mBEEF predicts that a Lu(Sc) center (next to 3 Sb, 2 Sc and 3 Te) in Sc10Sb3Te3 (space group P-62m) (1 in 20) (remark: doubtful: it includes the strain energy of another functional's geometry) has a substitution energy of 0.28 eV. MS1 predicts that the (10-10) surface of KScSe2 (space group P-3m1) (13.6 Å film) has a surface energy of 0.41 J/m². hybrid DFT (HSE06) predicts that Sc2GeS (space group R-3m) has a density of states within about 0.2 eV of the Fermi level of 0.170 states/eV per atom and a mean Fermi velocity of 6.251 10⁵ m/s. DFT (PBEsol) predicts that the (010) surface plane of Nb5TiC6 (space group C2/m) (14.1 Å film) has a surface energy of 3.50 J/m².